(0001)-oriented wurtzite Al0.67Sc0.33N between shorted (110)-oriented molybdenum electrodes, 8 cation planes thick, ordered alloy with zigzag chains of the rarer cation, bcc Mo strained to fit the film, abrupt single-domain model, with Pt in place of the metal of the electrode's first plane at its top interface, polarized away from the top interface by LDA on r2SCAN+rVV10 geometries (remark: not checked against measurements; an electrode reconstructed) -> ΔΦ_Bn at the top interface vs. the unmodified interface 0.72 eV
shorted FeCAP made of (001)-oriented Pca21 Hf0.5Zr0.5O2 and W(110) electrodes, 8 cation planes thick, ordered alloy, bcc W strained to fit the film, abrupt single-domain model, polarization counted from cubic fluorite, with Ru in place of the metal of the electrode's first plane at its top interface, polarized away from the top interface by PBEsol on r2SCAN+rVV10 geometries (remark: not checked against measurements) -> ΔΦ_Bn at the top interface vs. the unmodified interface 0.38 eV